[transition-state theory on r²SCAN+rVV10] amorphous WO3 surface bearing 4.1 OH groups per square nanometer, a model of the native oxide on W metal, reaction O-H* + Ru(EtCp)2 → O-Ru(EtCp)* + EtCpH (Ru(EtCp)2 = bis(ethylcyclopentadienyl)ruthenium) at a full inhibitor layer of (dimethylamino)trimethylsilane (bound by SiMe3(NMe2) + H* → SiC3H9* + C2H7N; 2.7 per nm²), less one molecule per cell,, at a gas pressure of 10 Pa, in a 1.46 nm² simulation cell (remark: not checked against measurements; no saddle was found; one patch of a glass that a learned potential made; the products lie above the transition state; with estimated vibrations): base-10 logarithm of the per-site net rate in s⁻¹ at 150 °C, assuming no competing reactions = -24.0, base-10 logarithm of the per-site net rate in s⁻¹ at 250 °C, assuming no competing reactions = -19.7, base-10 logarithm of the per-site net rate in s⁻¹ at 350 °C, assuming no competing reactions = -16.8
[LDA on r²SCAN+rVV10 geometries] unsupported 6-cation-layer (010) slab cleaved from ferroelectric o-HfO2 (Pca21), polar axis along c, 1 HCl adsorbed on each surface per 26 Å² cell (remark: not checked against measurements; sensitive to the arrangement of H): magnitude of the vacuum-level offset between the two faces = 0.00 eV
[ωB97M-V//ωB97X-D3(BJ)] gaseous HfF4(thf), name: tetrafluoro(tetrahydrofuran)hafnium (remark: not checked against measurements): IP_vert = 11.19 eV, adiabatic ionization energy (cation is a weakly bound complex of fragments) = 10.03 eV
[r²SCAN+rVV10//rev-vdW-DF2] MoF3/Mo(110) adsorption system (remark: the same calculation in rev-vdW-DF2 missed its lab check on binding energies; some starts fell apart, so it may be short-lived): free energy of adsorption with harmonic vibrational contributions at 200 °C and 10 Pa = -2.81 eV, free energy of adsorption with harmonic vibrational contributions at 300 °C and 10 Pa = -2.53 eV, free energy of adsorption with harmonic vibrational contributions at 400 °C and 10 Pa = -2.25 eV
[LAK on r²SCAN geometries] amorphous InGaZnO4, O atom (bonded to 2 Ga and 1 Zn; 2.64 Å from the defect) at an O vacancy (charge +2; the missing O was bonded to 2 In and 1 Zn; nearest metals Zn at 2.1 Å, In at 2.2 Å, In at 2.4 Å, Ga at 3.1 Å and Ga at 3.4 Å) (remark: such values missed their lab check; a learned potential made the glass): ¹⁷O quadrupolar coupling constant C_Q = 4.14 MHz
[r²SCAN-D4//ωB97X-D3(BJ)] gas-phase ion-pair formation e⁻ + BMeF → BF⁺ + CH3⁻ + e⁻ (remark: not checked against measurements): thermochemical onset at 0 K = 13.18 eV
[harmonic transition-state theory on r²SCAN+rVV10//rev-vdW-DF2] *Al(CH3)3Br + *TiBr3 → *Al(CH3)2Br + *Ti(CH3)Br3 on Al-terminated Al3Ti(110) (remark: the same calculation in rev-vdW-DF2 missed its lab check on barriers; may include the slab's own magnetism; the program warned about an electronic state; close to its periodic image, so may depend on the cell's size; the saddle is only one stage's, and another may be higher; DFT didn't follow the whole path): 200 °C forward rate constant per site at unit coverages, log10(k/s⁻¹) = 9.6, 300 °C forward rate constant per site at unit coverages, log10(k/s⁻¹) = 9.9, 400 °C forward rate constant per site at unit coverages, log10(k/s⁻¹) = 10.1
[RPBE] H diffusion along the coincidence interface of Rh(111) with N-terminated TiN(111), matched at 16:13 surface cells, rotated by 13.9°, TiN strained by -0.4% and -0.4% (remark: the same calculation in r2SCAN missed its lab check; an idealized interface): energy of the segregated solute minus that at its most stable site in bulk Rh = -0.04 eV
[r²SCAN ΔSCF on r²SCAN+rVV10 geometries] dried a-SiO2 with strained, exposed Si atoms and 1.4 free OH groups per nm², surface Si atom (bonded to 4 O, and to O of the adsorbate; 1.5 Å below the adsorbate-free surface's top heavy atom) beside intact adsorbed MeOH, at a coverage of 0.69/nm² (remark: its lab check passed, but had no case like this; one small patch, and a learned potential made the glass; the surface is metastable, as it has a lower form): Si 2p3/2 core-electron binding energy (CEBE) from the adsorbate-free substrate's vacuum level on a scale anchored to one measured line = 109.62 eV, Si 2p3/2 CLS relative to the substrate component = 0.80 eV, initial-state contribution to the Si 2p3/2 core-level shift relative to the substrate peak = 0.95 eV, core-hole screening contribution to the Si 2p3/2 BE shift relative to the substrate signal = -0.15 eV
[ωB97M-V//ωB97X-D3(BJ)] the gas-phase dissociative electron attachment e⁻ + InCl3(OH2) → InCl3⁻ + H2O (remark: not checked against measurements): thermochemical onset at 0 K = -1.61 eV
[r²SCAN ΔSCF] beta-Si3N4, substitutional Ta on the Si site (TaSi), charge +1, atom: Si with 4 N at 1.72 to 1.76 Å, 3.0 Å from the defect (remark: such values missed their lab check; the frozen core may make Si's shifts 10 to 20% too large): binding-energy shift of the Si 2p photoemission peak from its position in the defect-free material = 0.59 eV, Si 2p initial-state CLS vs. defect-free bulk = 0.63 eV, core-hole screening component of the silicon 2p XPS chemical shift vs. the defect-free crystal = -0.04 eV
[ωB97X-D3(BJ)] RhCl3 + N2H4 → Rh(NH2NH)Cl2 + HCl TS (protolysis, gas phase), singlet-state reaction: d(Rh–Cl) of the breaking bond = 2.48 Å, bond order (Mayer) of the Rh–Cl bond undergoing cleavage = 0.48, d(H–N) of the breaking bond = 1.42 Å, bond order (Mayer) of the H–N bond undergoing cleavage = 0.25, length of the developing rhodium–nitrogen bond = 1.95 Å, Mayer bond order between the bond-forming Rh and N atoms = 1.40
[ωB97M-V//ωB97X-D3(BJ)] gas-phase dissociation Rh(hfac)(CO)⁺ → Rh(hfac)⁺ + CO, hfac: hexafluoroacetylacetonato (remark: not checked against measurements): energy change on dissociation at 0 K = 1.66 eV
[rev-vdW-DF2] ZnI/Cu(111) adsorption system (remark: this method missed its lab check; some starts fell apart, so it may be short-lived): formation energy referenced to solid Zn and gas-phase HI and H2 = -1.53 eV
[ωB97M-V//ωB97X-D3(BJ)] the gas-phase dissociative electron attachment e⁻ + MoOS2 → MoS2⁻ + O (remark: not checked against measurements; unsure, as CCSD(T) disagrees): thermochemical onset at 0 K = 2.97 eV
[vdW-DF2] HI adsorbed on bare Ru(0001), coverage 0.99 per nm², reacted: split into I (on Ru) and H (on Ru), 1 I-H bond opened (remark: the same calculation in r2SCAN+rVV10 missed its lab check; other products may be lower): reactive adsorption energy E_ads vs. gas-phase adsorbate (more negative = stronger binding) = -2.40 eV